Computed values

crystal; space group; theory; result
Cl4H2O2Rb2Se; Cmc21; DFT-r2SCAN; "√⟨u²⟩ per Cartesian component for Rb at 298 K 0.182 Å; √⟨u²⟩ per Cartesian component for O at 298 K 0.193 Å; √⟨u²⟩ per Cartesian component for H at 298 K 0.315 Å; √⟨u²⟩ per Cartesian component for Se at 298 K 0.140 Å; √⟨u²⟩ per Cartesian component for Cl at 298 K 0.176 Å"
Nb3Co2Si; Fd-3m; DFT-r2SCAN; "√⟨u²⟩ per Cartesian component for Nb at 298 K 0.078 Å; √⟨u²⟩ per Cartesian component for Co at 298 K 0.069 Å; √⟨u²⟩ per Cartesian component for Si at 298 K 0.070 Å"
BaCaRu2O8 (barium calcium ruthenium oxide); R-3; DFT-r2SCAN; "√⟨u²⟩ per Cartesian component for Ba at 298 K 0.145 Å; √⟨u²⟩ per Cartesian component for Ca at 298 K 0.124 Å; √⟨u²⟩ per Cartesian component for Ru at 298 K 0.114 Å; √⟨u²⟩ per Cartesian component for O at 298 K 0.141 Å"
Sr2HfO4; P42/ncm; DFT-r2SCAN; "√⟨u²⟩ per Cartesian component for Sr at 298 K 0.087 Å; √⟨u²⟩ per Cartesian component for Hf at 298 K 0.060 Å; √⟨u²⟩ per Cartesian component for O at 298 K 0.102 Å"
CaMg2MnSe4 (calcium magnesium manganese selenide); I4/mmm; DFT-r2SCAN; "√⟨u²⟩ per Cartesian component for Ca at 298 K 0.094 Å; √⟨u²⟩ per Cartesian component for Mg at 298 K 0.122 Å; √⟨u²⟩ per Cartesian component for Mn at 298 K 0.124 Å; √⟨u²⟩ per Cartesian component for Se at 298 K 0.095 Å"
Ti2Ge3Si; Pmma; DFT-r2SCAN; "√⟨u²⟩ per Cartesian component for Ti at 298 K 0.065 Å; √⟨u²⟩ per Cartesian component for Ge at 298 K 0.072 Å; √⟨u²⟩ per Cartesian component for Si at 298 K 0.072 Å"
CoGaAlO4 (cobalt gallium aluminum oxide); P4122; r2SCAN+U; "√⟨u²⟩ per Cartesian component for Co at 298 K 0.065 Å; √⟨u²⟩ per Cartesian component for Ga at 298 K 0.060 Å; √⟨u²⟩ per Cartesian component for Al at 298 K 0.060 Å; √⟨u²⟩ per Cartesian component for O at 298 K 0.065 Å"
C14 Co2Nb; P63/mmc; DFT-r2SCAN; "√⟨u²⟩ per Cartesian component for Nb at 298 K 0.084 Å; √⟨u²⟩ per Cartesian component for Co at 298 K 0.075 Å"
BaGd2PtO5 (barium gadolinium platinum oxide); P4/mbm; DFT-r2SCAN; "√⟨u²⟩ per Cartesian component for Ba at 298 K 0.087 Å; √⟨u²⟩ per Cartesian component for Gd at 298 K 0.067 Å; √⟨u²⟩ per Cartesian component for Pt at 298 K 0.058 Å; √⟨u²⟩ per Cartesian component for O at 298 K 0.092 Å"
Ta2RuPtSn2; I-42d; DFT-r2SCAN; "√⟨u²⟩ per Cartesian component for Ta at 298 K 0.058 Å; √⟨u²⟩ per Cartesian component for Ru at 298 K 0.057 Å; √⟨u²⟩ per Cartesian component for Pt at 298 K 0.060 Å; √⟨u²⟩ per Cartesian component for Sn at 298 K 0.064 Å"
spinel cobalt(II) chromite; -; r2SCAN+U; "√⟨u²⟩ per Cartesian component for Co at 298 K 0.066 Å; √⟨u²⟩ per Cartesian component for Cr at 298 K 0.055 Å; √⟨u²⟩ per Cartesian component for O at 298 K 0.065 Å"
C4NZr5; R-3m; DFT-r2SCAN; "√⟨u²⟩ per Cartesian component for Zr at 298 K 0.050 Å; √⟨u²⟩ per Cartesian component for C at 298 K 0.060 Å; √⟨u²⟩ per Cartesian component for N at 298 K 0.064 Å"